Formula, Space group, Case, Functional, Remark, Result
MgY3Rh8, "Cm, #8", "neutral Rh-on-Y antisite (next to 3 Mg, 12 Rh and 1 Y), 36-atom host supercell", r2SCAN+SOC, -, density of states within about 0.4 eV of the Fermi level 0.836 states/eV per atom
Ba2Au2Sn, "Immm, #71", "(010)-oriented surface, 12.8 Å slab", r2SCAN+SOC, doubtful: it includes the strain energy of another functional's geometry, surface energy 0.5 J/m²
Ag5Ga4, "I4/mmm, #139", "(110)-oriented surface, 7.0 Å slab", HSE06 hybrid DFT, -, density of states within about 0.2 eV of the Fermi level 0.387 states/eV per atom
ScRhPt2, "P4/mmm, #123", "Mg-on-Sc substitution, 1 out of 8", HSE06 hybrid DFT, -, density of states within about 0.4 eV of the Fermi level 0.586 states/eV per atom